Calculated properties

Within DFT (PBEsol), Zn2CuIrSc4 (space group R-3m) is found to have a calculated E_gap of 0.0 eV.
KCdLuH6 (space group P3m1) was studied in DFT (PBEsol) (remark: without LO-TO splitting), where its ω_max(Γ) equals 1434 1/cm.
Nb3MoS7Se (space group P3m1) (+1.5% biaxial strain in the (0001) plane) was studied in PBE+D3(BJ), where its strain energy equals 5.745 meV atom⁻¹ and its average of the two in-plane principal stresses (tension taken as positive) equals 3.449 GPa.
CuK3Cs2O2Te (space group P-4m2) was studied in r2SCAN meta-GGA, where its D_calc equals 3.396 g/cm³, its mean NN distance equals 2.593 Å, its a-axis lattice constant equals 5.766 Å, its lattice constant c equals 8.917 Å and its ⟨dNN⟩ (Cu site, 2-fold coordination) equals 1.799 Å.
Within HSE06@PBE, a sheet of In2SeS (+4.8% uniaxial strain along a shortest lattice vector) (remark: doubtful) is found to have an E_vac − E_VBM of 6.5 eV.
Within DFT (PBE), ordered Cd0.25Zn0.75O (space group Pm) (-1.5% biaxial strain in the (001) plane) is found to have an a-axis lattice constant of 5.370 Å, a b of 3.305 Å, a lattice constant c of 5.989 Å, a D_calc of 5.820 g/cm³, a mean NN distance of 2.013 Å and a min. Cd–1NN distance of 2.180 Å.
Within DFT (PBEsol), TiAlCN (space group P4/mmm) (remark: doubtful: it includes the strain energy of another functional's geometry) is found to have an E_form of -1.0 eV per atom.
Within PET-OMat-S (machine-learned potential), defect chalcopyrite mercury gallium selenide (space group I-4) is found to have a single-crystal elastic constant C44 of 25.94 GPa, a Poisson's ratio (Voigt–Reuss–Hill average) of 0.254, a longitudinal sound velocity vl (polycrystalline) of 3.124 km s⁻¹, a polycrystalline transverse sound velocity of 1.795 km s⁻¹ and a θD from elastic constants of 197.3 K.